{"compound": "interstitial As at the Σ5 (310)[001] symmetric tilt grain boundary in diamond-cubic Si", "system": "charge state 0, one solute atom per 0.94 nm²", "method": "r²SCAN", "remark": "not checked against measurements", "segregation energy at the most stable site, relative to an interstitial site in bulk Si (negative = favorable segregation) [eV]": -1.54}